First-principles data

Task: estimate the LDA result for Al₃P₂As in P3m1.
Answer: effective mass of electrons 0.32 m0